Simulation summary

Crystal, Space group, Functional, Result
LiCu₂Ge, "Fm3̄m, cubic", DFT (r2SCAN), mean Li Bader volume 3.0 Å3; mean Cu Bader volume 14.3 Å3; mean Ge Bader volume 17.9 Å3
Mg₂MnHfO₆, "R3, rhombohedral", r²SCAN+U shifted to the HSE06 gap, direct absorption onset at α = 1 μm⁻¹ 3.71 eV; theoretical absorption edge offset above E_g 0.11 eV; direct absorption onset at α = 10 μm⁻¹ 3.76 eV; absorption coefficient at 589 nm from direct transitions 0.00 per μm; ideal PCE at 0.5 μm absorber thickness (direct transitions only) 0.5 %
Ni₂Rh₄Pt₃, "C2/m, monoclinic", DFT (r2SCAN), mean Ni Bader volume 10.3 Å3; mean Rh Bader volume 13.7 Å3; mean Pt Bader volume 16.1 Å3
Ag₃Cu₂PuO₆, "C2/m, monoclinic", DFT (r2SCAN), E_hull 62 meV atom⁻¹; E_coh 4.23 eV per atom; ρ 7.98 g/cm^3; formation energy E_f calculated with spin–orbit coupling (SOC) -1.197 eV per atom